DFT results

[r2SCAN+rVV10] Sb₅Sc₆Sn (space group #12): interband ε_2 at 3 eV = 14, interband ε_2 at 5 eV = 7.3
[r2SCAN meta-GGA] ZrNb2Tc3 (space group P4/mmm): interband ε_2 at 3 eV = 30, interband ε_2 at 5 eV = 18
[r2SCAN meta-GGA] Mg₈Ni₂Pt (space group #12): interband ε_2 at 3 eV = 8.3, interband ε_2 at 5 eV = 3.1
[r2SCAN meta-GGA] Ti3GaC (space group P4/mbm): interband ε_2 at 3 eV = 17, interband ε_2 at 5 eV = 12
[r2SCAN meta-GGA] In₇SnSr₂ (space group #115): interband ε_2 at 0.5 eV = 34, interband ε_2 at 0.75 eV = 31, interband ε_2 at 1 eV = 25, interband ε_2 at 1.25 eV = 23, interband ε_2 at 1.5 eV = 28, interband ε_2 at 2 eV = 25
[r2SCAN meta-GGA] Al₄Pd₃Ru (space group #123): interband ε_2 at 3 eV = 6.8, interband ε_2 at 5 eV = 5.7
[r2SCAN meta-GGA] Sr2PdAuP2 (space group P-6m2): interband ε_2 at 3 eV = 6.9, interband ε_2 at 5 eV = 6.7
[r2SCAN meta-GGA] La4Pt3Cu (space group Pmm2): interband ε_2 at 3 eV = 12, interband ε_2 at 5 eV = 8.1
[r2SCAN meta-GGA] ErAsSe (space group Pnma): interband ε_2 at 0.5 eV = 20, interband ε_2 at 0.75 eV = 25, interband ε_2 at 1 eV = 17, interband ε_2 at 1.25 eV = 21, interband ε_2 at 1.5 eV = 18, interband ε_2 at 2 eV = 14
[r2SCAN+rVV10] La2PdPtSb2 (space group P3m1): interband ε_2 at 3 eV = 12, interband ε_2 at 5 eV = 8.4
[r2SCAN meta-GGA] AuCu₆Pd₅ (space group #65): interband ε_2 at 0.5 eV = 17, interband ε_2 at 0.75 eV = 24, interband ε_2 at 1 eV = 29, interband ε_2 at 1.25 eV = 32, interband ε_2 at 1.5 eV = 29, interband ε_2 at 2 eV = 17
[r2SCAN meta-GGA] Cu₆Sn₆Sr (space group #71): interband ε_2 at 0.5 eV = 142, interband ε_2 at 0.75 eV = 76, interband ε_2 at 1 eV = 49, interband ε_2 at 1.25 eV = 46, interband ε_2 at 1.5 eV = 37, interband ε_2 at 2 eV = 27
[r2SCAN meta-GGA] Ca2Rh3ZnAs4 (space group P-4m2): interband ε_2 at 3 eV = 6.9, interband ε_2 at 5 eV = 8.0
[r2SCAN meta-GGA] Al₄C₃NV₈ (space group #164): interband ε_2 at 0.5 eV = 41, interband ε_2 at 0.75 eV = 27, interband ε_2 at 1 eV = 25, interband ε_2 at 1.25 eV = 20, interband ε_2 at 1.5 eV = 18, interband ε_2 at 2 eV = 14
[r2SCAN meta-GGA] CuGaScZr (space group #216): interband ε_2 at 0.5 eV = 50, interband ε_2 at 0.75 eV = 52, interband ε_2 at 1 eV = 33, interband ε_2 at 1.25 eV = 28, interband ε_2 at 1.5 eV = 23, interband ε_2 at 2 eV = 16
[r2SCAN meta-GGA] CaPdYZn (space group #38): interband ε_2 at 0.5 eV = 67, interband ε_2 at 0.75 eV = 73, interband ε_2 at 1 eV = 52, interband ε_2 at 1.25 eV = 29, interband ε_2 at 1.5 eV = 20, interband ε_2 at 2 eV = 10
[r2SCAN meta-GGA] Al₂ScY (space group #225): interband ε_2 at 3 eV = 17, interband ε_2 at 5 eV = 6.0
[r2SCAN meta-GGA] InScZn₂ (space group #63): interband ε_2 at 0.5 eV = 47, interband ε_2 at 0.75 eV = 44, interband ε_2 at 1 eV = 34, interband ε_2 at 1.25 eV = 32, interband ε_2 at 1.5 eV = 28, interband ε_2 at 2 eV = 22
[r2SCAN meta-GGA] CuVZn (space group #107): interband ε_2 at 0.5 eV = 44, interband ε_2 at 0.75 eV = 28, interband ε_2 at 1 eV = 27, interband ε_2 at 1.25 eV = 23, interband ε_2 at 1.5 eV = 23, interband ε_2 at 2 eV = 22
[r2SCAN+rVV10] Ag₂CdCl₉Rb₃ (space group #164): interband ε_2 at 0.5 eV = 20, interband ε_2 at 0.75 eV = 13, interband ε_2 at 1 eV = 5.7, interband ε_2 at 1.25 eV = 2.3, interband ε_2 at 1.5 eV = 2.5, interband ε_2 at 2 eV = 0.48
[r2SCAN meta-GGA] CaCu₂La₂ (space group #127): interband ε_2 at 3 eV = 6.6, interband ε_2 at 5 eV = 5.4
[r2SCAN meta-GGA] Sc2IrAl3 (space group P63/mmc): interband ε_2 at 3 eV = 12, interband ε_2 at 5 eV = 9.2
[r2SCAN meta-GGA] Ni5AlSi (space group P4/mmm): interband ε_2 at 0.5 eV = 56, interband ε_2 at 0.75 eV = 37, interband ε_2 at 1 eV = 51, interband ε_2 at 1.25 eV = 49, interband ε_2 at 1.5 eV = 43, interband ε_2 at 2 eV = 19
[r2SCAN meta-GGA] NbRhV₂ (space group #131): interband ε_2 at 0.5 eV = 110, interband ε_2 at 0.75 eV = 88, interband ε_2 at 1 eV = 60, interband ε_2 at 1.25 eV = 59, interband ε_2 at 1.5 eV = 58, interband ε_2 at 2 eV = 42
[r2SCAN meta-GGA] Mg3MnAu4 (space group P4/mmm): interband ε_2 at 3 eV = 5.1, interband ε_2 at 5 eV = 3.2
[r2SCAN+rVV10] Ba₃P₃Pd₂ (space group #63): interband ε_2 at 3 eV = 8.1, interband ε_2 at 5 eV = 7.0
[r2SCAN meta-GGA] Al₂Th₃ (space group #127): interband ε_2 at 0.5 eV = 108, interband ε_2 at 0.75 eV = 75, interband ε_2 at 1 eV = 54, interband ε_2 at 1.25 eV = 47, interband ε_2 at 1.5 eV = 37, interband ε_2 at 2 eV = 27
[r2SCAN meta-GGA] MgNi₂P (space group #63): interband ε_2 at 3 eV = 8.6, interband ε_2 at 5 eV = 6.4
[r2SCAN meta-GGA] Mg₃Rh₂Y₄ (space group #10): interband ε_2 at 3 eV = 8.6, interband ε_2 at 5 eV = 5.2
[r2SCAN meta-GGA] Ag₂AlSc (space group #225): interband ε_2 at 3 eV = 13, interband ε_2 at 5 eV = 8.1
[r2SCAN meta-GGA] AlBV (space group #63): interband ε_2 at 0.5 eV = 14, interband ε_2 at 0.75 eV = 13, interband ε_2 at 1 eV = 11, interband ε_2 at 1.25 eV = 11, interband ε_2 at 1.5 eV = 14, interband ε_2 at 2 eV = 24
[r2SCAN meta-GGA] Sr2Mg6Sn3 (space group P-62m): interband ε_2 at 0.5 eV = 23, interband ε_2 at 0.75 eV = 22, interband ε_2 at 1 eV = 9.4, interband ε_2 at 1.25 eV = 14, interband ε_2 at 1.5 eV = 23, interband ε_2 at 2 eV = 23